Calculated properties

compound & system & method & remark & result \\
\hline
intermediate of the In(OH)2(H2O)-OIn(OH)2(H2O) + HCl reaction (In2O3 cluster model, In–O cleavage, in water) & 3 further explicit waters, etchant at 1 mol/L, its parts already together, a path on which the metal first binds the new group; at this point: with the bond whole and a new group other than water on the metal & B3LYP-D4/C-PCM & - & In–O distance to the leaving group 2.170 Å; length of the new In-Cl bond 2.483 Å; angle between the newly formed bond and the leaving-group bond 90 deg \\
the first transition state in the aqueous cleavage of the In-O bond of In(OH)2(H2O)-OZn(OH)(H2O)2 (a cluster model of an oxide of In, Ga, Zn or Sn, such as IGZO or ITO) by F⁻ & 3 further explicit waters, etchant at 1 mol/L, a path on which the metal first binds the new group; at this point: In-F forms & B3LYP-D4/C-PCM & - & In–O distance to the leaving group 2.125 Å; imaginary frequency magnitude 68 cm⁻¹; forming In–F bond distance 3.033 Å; angle of the bond being formed to the leaving-group bond 76 deg \\
the intermediate in the aqueous cleavage of the In-O bond of In(OH)2(H2O)-OIn(OH)2(H2O) (a cluster model of In2O3) by F⁻ & 3 further explicit waters, etchant at 1 mol/L, a path on which the metal first binds the new group; at this point: with the bond whole and a new group other than water on the metal & B3LYP-D4/C-PCM & - & In–O distance to the leaving group 2.148 Å; length of the new In-F bond 2.131 Å; angle between the newly formed bond and the leaving-group bond 88 deg \\
second intermediate in the aqueous cleavage of the In-O bond of [In(OH)3-OSi(OH)3]⁻ (a cluster model of a silicate of In) by HCl & 3 further explicit waters, etchant at 1 mol/L, its parts already together, a path on which the metal first binds the new group; at this point: with the bond whole and a new group other than water on the metal & B3LYP-D4/C-PCM & - & In–O distance to the leaving group 2.426 Å; length of the new In-Cl bond 2.507 Å; angle between the newly formed bond and the leaving-group bond 177 deg \\
first transition state in the aqueous cleavage of the In-O bond of In(OH)2(H2O)-OIn(OH)2(H2O) (a cluster model of In2O3) by two HF & 3 further explicit waters, etchant at 1 mol/L, its parts already together, a path on which the metal first binds the new group; at this point: In-F forms and H transfer & B3LYP-D4/C-PCM & - & In–O distance to the leaving group 2.149 Å; imaginary frequency magnitude 183 cm⁻¹; forming In–F bond distance 2.843 Å; angle of the bond being formed to the leaving-group bond 94 deg \\
third transition state in the aqueous cleavage of the In-O bond of In(OH)2(H2O)-OZn(OH)(H2O)2 (a cluster model of an oxide of In, Ga, Zn or Sn, such as IGZO or ITO) by HF & 3 further explicit waters, etchant at 1 mol/L, a path on which the metal first binds the new group; at this point: In-O breaks & B3LYP-D4/C-PCM & - & In–O distance to the leaving group 3.240 Å; imaginary frequency magnitude 93 cm⁻¹ \\
second intermediate in the aqueous cleavage of the In-O bond of In(OH)2(H2O)-OGa(OH)2(H2O) (a cluster model of an oxide of In, Ga, Zn or Sn, such as IGZO or ITO) by oxalic acid & 3 further explicit waters, etchant at 1 mol/L, a path on which the metal first binds the new group; at this point: with the bond whole and a new group other than water on the metal & B3LYP-D4/C-PCM & - & In–O distance to the leaving group 2.208 Å \\
intermediate in the aqueous cleavage of the In-O bond of In(OH)2(H2O)-OZn(OH)(H2O)2 (a cluster model of an oxide of In, Ga, Zn or Sn, such as IGZO or ITO) by F⁻ & 3 further explicit waters, etchant at 1 mol/L, a path on which the metal first binds the new group; at this point: with the bond whole and a new group other than water on the metal & B3LYP-D4/C-PCM & - & In–O distance to the leaving group 2.147 Å; length of the new In-F bond 2.201 Å; angle between the newly formed bond and the leaving-group bond 82 deg \\
first transition state in the aqueous cleavage of the In-O bond of In(OH)2(H2O)-OSn(OH)3 (a cluster model of an oxide of In, Ga, Zn or Sn, such as IGZO or ITO) by HCl & 3 further explicit waters, etchant at 1 mol/L, its parts already together, a path on which the metal first binds the new group; at this point: In-Cl forms & B3LYP-D4/C-PCM & - & In–O distance to the leaving group 2.107 Å; imaginary frequency magnitude 51 cm⁻¹; forming In–Cl bond distance 3.369 Å; angle of the bond being formed to the leaving-group bond 63 deg \\
the intermediate in the aqueous cleavage of the In-O bond of In(OH)2(H2O)-OGa(OH)2(H2O) (a cluster model of an oxide of In, Ga, Zn or Sn, such as IGZO or ITO) by HF & 3 further explicit waters, etchant at 1 mol/L, a path on which the metal first binds the new group; at this point: with the bond whole and a new group other than water on the metal & B3LYP-D4/C-PCM & - & In–O distance to the leaving group 2.195 Å; length of the new In-F bond 2.072 Å; angle between the newly formed bond and the leaving-group bond 90 deg \\
second intermediate (Int2) for H2PO4⁻ attack on In(OH)2(H2O)-OIn(OH)2(H2O) (a cluster representing In2O3) leading to In–O bond rupture in water & 3 further explicit waters, etchant at 1 mol/L, a path on which the metal first binds the new group; at this point: with the bond whole and a new group other than water on the metal & B3LYP-D4/C-PCM & - & In–O distance to the leaving group 2.200 Å \\
the first transition state in the aqueous cleavage of the In-O bond of In(OH)2(H2O)-OZn(OH)(H2O)2 (a cluster model of an oxide of In, Ga, Zn or Sn, such as IGZO or ITO) by HCl & 3 further explicit waters, etchant at 1 mol/L, its parts already together, a path on which the metal first binds the new group; at this point: In-Cl forms & B3LYP-D4/C-PCM & - & In–O distance to the leaving group 2.129 Å; imaginary frequency magnitude 46 cm⁻¹; forming In–Cl bond distance 3.407 Å; angle of the bond being formed to the leaving-group bond 64 deg \\
second intermediate in the aqueous cleavage of the In-O bond of In(OH)2(H2O)-OGa(OH)2(H2O) (a cluster model of an oxide of In, Ga, Zn or Sn, such as IGZO or ITO) by H2O2 (keeping its O-O bond) & 3 further explicit waters, etchant at 1 mol/L, a path on which the metal first binds the new group; at this point: with the bond whole and a new group other than water on the metal & B3LYP-D4/C-PCM & - & In–O distance to the leaving group 2.204 Å \\
second activated complex formed as HF acts with H3O⁺ to break the In–O bond of In(OH)2(H2O)-OIn(OH)2(H2O) (a cluster mimicking In2O3) in aqueous solution & 3 further explicit waters, etchant at 1 mol/L, its parts already together, a path on which the metal first binds the new group; at this point: In-O breaks and H transfer & B3LYP-D4/C-PCM & - & In–O distance to the leaving group 2.997 Å; imaginary frequency magnitude 120 cm⁻¹ \\
intermediate in the aqueous cleavage of the In-O bond of In(OH)2(H2O)-OSn(OH)3 (a cluster model of an oxide of In, Ga, Zn or Sn, such as IGZO or ITO) by HF & 3 further explicit waters, etchant at 1 mol/L, a path on which the metal first binds the new group; at this point: with the bond whole and a new group other than water on the metal & B3LYP-D4/C-PCM & - & In–O distance to the leaving group 2.183 Å; length of the new In-F bond 2.079 Å; angle between the newly formed bond and the leaving-group bond 87 deg \\
first intermediate in the aqueous cleavage of the In-O bond of In(OH)2(H2O)-OZn(OH)(H2O)2 (a cluster model of an oxide of In, Ga, Zn or Sn, such as IGZO or ITO) by H3PO4 & 3 further explicit waters, etchant at 1 mol/L, a path on which the metal first binds the new group; at this point: with the bond whole and a new group other than water on the metal & B3LYP-D4/C-PCM & - & In–O distance to the leaving group 2.108 Å \\
protolytic elimination of HCl from InCl3 + HCOOH to form In(HCOO)Cl2 in the gas phase & - & ωB97X-D3(BJ) & - & distance between the newly bonded In and O atoms in the first product 2.18 Å; Mayer bond index for the In-O bond formed in the first product 0.98; first product's Hirshfeld charge on indium 0.70 e; H-Cl bond length in the second product (bond formed by the reaction) 1.28 Å; MBO of the newly formed H–Cl bond in product 2 0.99 \\
transition state in the aqueous cleavage of the In-O bond of In(OH)2(H2O)-OIn(OH)2(H2O) (a cluster model of In2O3) by water & 3 further explicit waters, in pure water, hydrolysis; at this point: In-O breaks & B3LYP-D4/C-PCM & - & In–O distance to the leaving group 2.981 Å; imaginary frequency magnitude 107 cm⁻¹ \\
first transition state in the aqueous cleavage of the In-O bond of In(OH)2(H2O)-OGa(OH)2(H2O) (a cluster model of an oxide of In, Ga, Zn or Sn, such as IGZO or ITO) by H3PO4 & 3 further explicit waters, etchant at 1 mol/L, a path on which the metal first binds the new group; at this point: In-O forms & B3LYP-D4/C-PCM & - & In–O distance to the leaving group 2.164 Å; imaginary frequency magnitude 58 cm⁻¹; forming In–O bond distance 3.048 Å; angle of the bond being formed to the leaving-group bond 84 deg \\
first transition state for In–O bond cleavage in In(OH)2(H2O)-OIn(OH)2(H2O) (In2O3 cluster model) by H2SO4 in water & 3 further explicit waters, etchant at 1 mol/L, its parts already together, a path on which the metal first binds the new group; at this point: In-O forms & B3LYP-D4/C-PCM & - & In–O distance to the leaving group 2.141 Å; imaginary frequency magnitude 66 cm⁻¹; forming In–O bond distance 3.120 Å; angle of the bond being formed to the leaving-group bond 78 deg \\
third intermediate in the aqueous cleavage of the In-O bond of In(OH)2(H2O)-OZn(OH)(H2O)2 (a cluster model of an oxide of In, Ga, Zn or Sn, such as IGZO or ITO) by HF2⁻ & 3 further explicit waters, etchant at 1 mol/L, a path on which the metal first binds the new group; at this point: with the bond whole and a new group other than water on the metal & B3LYP-D4/C-PCM & - & In–O distance to the leaving group 2.442 Å \\
first transition state for In–O bond cleavage in In(OH)2(H2O)-OIn(OH)2(H2O) (In2O3 cluster model) by NH3 in water & 3 further explicit waters, etchant at 1 mol/L, a path on which the metal first binds the new group; at this point: In-N forms & B3LYP-D4/C-PCM & - & In–O distance to the leaving group 2.150 Å; imaginary frequency magnitude 154 cm⁻¹; forming In–N bond distance 3.041 Å; angle of the bond being formed to the leaving-group bond 74 deg \\
first intermediate in the aqueous cleavage of the In-O bond of [In(OH)3-OSi(OH)3]⁻ (a cluster model of a silicate of In) by H3PO4 & 3 further explicit waters, etchant at 1 mol/L, a path on which the metal first binds the new group; at this point: with the bond whole and a new group other than water on the metal & B3LYP-D4/C-PCM & - & In–O distance to the leaving group 2.109 Å \\
third transition state in the aqueous cleavage of the In-O bond of In(OH)2(H2O)-OSi(OH)3 (a cluster model of a silicate of In) by HF & 3 further explicit waters, etchant at 1 mol/L, a path on which the metal first binds the new group; at this point: In-O breaks & B3LYP-D4/C-PCM & - & In–O distance to the leaving group 2.983 Å; imaginary frequency magnitude 61 cm⁻¹ \\
third transition state in the aqueous cleavage of the In-O bond of In(OH)2(H2O)-OIn(OH)2(H2O) (a cluster model of In2O3) by HO2⁻ (keeping its O-O bond) & 3 further explicit waters, etchant at 1 mol/L, a path on which the metal first binds the new group; at this point: In-O breaks & B3LYP-D4/C-PCM & - & In–O distance to the leaving group 3.108 Å; imaginary frequency magnitude 80 cm⁻¹ \\
gaseous In(O2CH)⁺ & doublet, cation of: (formato)indium & ωB97X-D3(BJ) & - & In–O distance (center to ligand) 2.173 Å; ∠O–In–O 61 deg \\
transition state in the aqueous cleavage of the In-O bond of In(OH)2(H2O)-OZn(OH)(H2O)2 (a cluster model of an oxide of In, Ga, Zn or Sn, such as IGZO or ITO) by water & 3 further explicit waters, in pure water, hydrolysis; at this point: In-O breaks & B3LYP-D4/C-PCM & - & In–O distance to the leaving group 3.070 Å; imaginary frequency magnitude 98 cm⁻¹ \\
first intermediate in the aqueous cleavage of the In-O bond of In(OH)2(H2O)-OIn(OH)2(H2O) (a cluster model of In2O3) by NH2OH (by its O) & 3 further explicit waters, etchant at 1 mol/L, a path on which the metal first binds the new group; at this point: with the bond whole and a new group other than water on the metal & B3LYP-D4/C-PCM & - & In–O distance to the leaving group 2.228 Å \\
gaseous In(OH2) & name: aquaindium & ωB97X-D3(BJ) & - & r(In-O) 2.643 Å \\
gaseous In(OSiH3)⁻ & doublet, anion of: (siloxo)indium & ωB97X-D3(BJ) & - & r(In-O) 2.146 Å \\
gaseous In(acac)⁻ & doublet, anion of: (acetylacetonato)indium & ωB97X-D3(BJ) & the ion is at best metastable & In–O distance (center to ligand) 2.130 Å; ∠O–In–O 90 deg \\
transition state 2 of the In(OH)2(H2O)-OIn(OH)2(H2O) + H2PO4⁻ reaction in aqueous solution (In–O scission, cluster model of In2O3) & 3 further explicit waters, etchant at 1 mol/L, a path on which the metal first binds the new group; at this point: In-O forms and H transfer & B3LYP-D4/C-PCM & - & In–O distance to the leaving group 2.203 Å; imaginary frequency magnitude 583 cm⁻¹; forming In–O bond distance 2.371 Å; angle of the bond being formed to the leaving-group bond 93 deg \\